DFT results

Crystal & System & Method & Remark & Energy of substitutional Sn relative to the lowest-energy Sn configuration there [eV] & Energy of substitutional Sn paired with an Cu-site vacancy, relative to the lowest-energy Sn state there [eV] \\
\hline
Sn diffusion along the coincidence interface of Cu(111) with C-terminated 3C-SiC(-1-1-1) & 13:9 coincidence cell, rotation angle 13.9°, SiC strained by -1.4% and -1.4% & RPBE & the same calculation in r2SCAN missed its lab check; an idealized interface & 0.00 & 0.24 \\